| compound | space group | case | theory | ionization potential [eV] |
|---|---|---|---|---|
| In2CS | R3m | (11-20) surface, 7.7 Å film | rev-vdW-DF2 | 5.14 |
| ordered Cd0.5Zn0.5O | - | thin film exposing the (11-20) face, roughly 8 angstroms thick, using the ordered phase's crystallographic axes, outermost cadmium atoms replaced by mercury | DFT (PBE) | 6.05 |